DFT results

vdW-DF-cx predicts that Pb2GeSi [C2/m] has an average volume per atom of 31 Å^3/atom.
SevenNet-l3i5+D3(BJ) (machine-learned potential) predicts that ordered GaTe0.5Se0.25S0.25 [P3m1] (remark: without LO-TO splitting) has a highest phonon wavenumber at q = 0 (without LO–TO splitting) of 274 cm^-1.